Computed values

According to r2SCAN meta-GGA, H trapped at a vacancy of Si in Ti5Si3 [#193] (H next to 3 Ti) has a lowest of the three local vibrational mode energies of H (host atoms fixed) of 85 meV, an intermediate ħω of the three localized H modes in a rigid host lattice of 147 meV and an energy of the highest of the three local vibrational modes of H in a frozen host lattice of 149 meV.
According to HSE06+D3(BJ), an O vacancy near the interface of an amorphous Al2O3 layer on a WSe2 monolayer (4.1 Å into the amorphous Al2O3 from interface 1, at a site bonded to 4 Al) (remark: one site in one model) has a total spin magnetic moment (q = +2) of 0.00 μB and a shortest Al···Al separation across the vacancy, charge state +2 of 3.09 angstrom.